DFT results

Bi₂O₂Se (space group I4/mmm, tetragonal) / PBE0 / calculated band gap E_g 1.76 eV
Sr₂GeO₄ (space group P2₁/m, monoclinic) / r2SCAN+rVV10 / calculated band gap E_g 4.40 eV